Simulation summary

With r2SCAN+D3(BJ), we obtain for a free-standing 2D crystal of RhPoAt (#12) (layer count 2) a cleavage energy of 0.39 J/m². Calculations on a free-standing 2D crystal of OsOCl2 (#71) (layer count 3) with rev-vdW-DF2 yield a cleavage energy of 0.31 J/m². Calculations on a free-standing 2D crystal of TiSn4S5Se5 (#8) (layer count 2) with rVV10 yield a cleavage energy of 0.38 J/m². With PET-OMat-S+D3(BJ) (machine-learned potential), we obtain for a free-standing 2D crystal of BaSeS (#63) (1-layer-thick film) a cleavage energy of 0.48 J/m². Calculations on a free-standing 2D crystal of TiP2O6F2 (#164) (1-layer-thick film) with rVV10 yield a cleavage energy of 0.28 J/m². With rVV10, we obtain for a free-standing 2D crystal of bismuth(III) telluride (#160) (layer count 2) a cleavage energy of 0.41 J/m². Calculations on a free-standing 2D crystal of Sn2Se3Te (#6) (layer count 2) with r2SCAN+D3(BJ) yield a cleavage energy of 0.31 J/m². Calculations on a free-standing 2D crystal of Tl2ZrBr6 (#148) (layer count 3) with r2SCAN+rVV10 yield a cleavage energy of 0.27 J/m².